First-principles data

## [In(H₂O)₆]3+ + C₆H₈N₃O₂- = [In(C₆H₈N₃O₂)(H₂O)₃]2+ + 3 H₂O (aqueous), ligand, in any protonation state: L-histidinate
r2SCAN-D4/SMD//B3LYP-D4 with 12 explicit outer waters results
remark: the same calculation in ωB97M-V/SMD missed its lab check; the method's mean absolute error on like measurements is 1.9 log units; a structure keeps a stray imaginary mode
log10 of the binding constant at 25 °C: 12.2

## aqueous equilibrium [Al(H2O)6]³⁺ + P2O7⁴⁻ ⇌ [Al(HP2O7)(OH)(H2O)3]⁻ + 2 H2O, ligand, in any protonation state: pyrophosphate
PBE0-D3(BJ)/SMD//B3LYP-D4 with 12 explicit outer waters results
remark: the same calculation in ωB97M-V/SMD missed its lab check; the method's mean absolute error on like measurements is 2.2 log units
log10 of the binding constant at 25 °C: 17.0

## [VF₅(H₂O)]²⁻(aq) + F⁻(aq) ⇌ [VF₆]³⁻(aq) + H₂O
r2SCAN-D4/SMD//B3LYP-D4 with no outer waters results
remark: the same calculation in ωB97M-V/SMD missed its lab check; the method's mean absolute error on like measurements is 8.8 log units
log10 of the binding constant at 25 °C: 5.7

## the aqueous equilibrium [Ru(H2O)6]³⁺ + NO2⁻ ⇌ [Ru(NO2)(H2O)5]²⁺ + H2O, ligand, in any protonation state: nitrite
r2SCAN-D4/SMD//B3LYP-D4 with no outer waters results
remark: the same calculation in ωB97M-V/SMD missed its lab check; the method's mean absolute error on like measurements is 8.8 log units
log10 of the binding constant at 25 °C: 21.7

## the aqueous equilibrium [Y(H2O)8]³⁺ + NH3 ⇌ [Y(NH3)(H2O)7]³⁺ + H2O
r2SCAN-D4/SMD//B3LYP-D4 with 12 explicit outer waters results
remark: the same calculation in ωB97M-V/SMD missed its lab check; the method's mean absolute error on like measurements is 1.9 log units
log10 of the binding constant at 25 °C: 2.1

## solution-phase equilibrium C₂H₄NO₂⁻ + [Al(C₂H₅NO₂)(OH)(H₂O)₄]²⁺ ⇌ [Al(C₂H₄NO₂)₂(H₂O)₂]⁺ + 3 H₂O (solvent: water), ligand, in any protonation state: glycinate
r2SCAN-D4/SMD//B3LYP-D4 with no outer waters results
remark: the same calculation in ωB97M-V/SMD missed its lab check; the method's mean absolute error on like measurements is 8.8 log units
log10 of the binding constant at 25 °C: 15.7

## the aqueous equilibrium [Zn(H2O)6]²⁺ + C4H4O5²⁻ ⇌ [Zn(C4H4O5)(H2O)5] + H2O, ligand, in any protonation state: L-malate
r2SCAN-D4/SMD//B3LYP-D4 with no outer waters results
remark: the same calculation in ωB97M-V/SMD missed its lab check; the method's mean absolute error on like measurements is 8.8 log units
log10 of the binding constant at 25 °C: 12.3

## formation of [Fe(CH₂O₂)(OH)(H₂O)₄]²⁺ from [Fe(H₂O)₆]³⁺ and CHO₂⁻ in aqueous solution with release of H₂O, ligand, in any protonation state: formate
r2SCAN-D4/SMD//B3LYP-D4 with no outer waters results
remark: the same calculation in ωB97M-V/SMD missed its lab check; the method's mean absolute error on like measurements is 8.8 log units
log10 of the binding constant at 25 °C: 14.2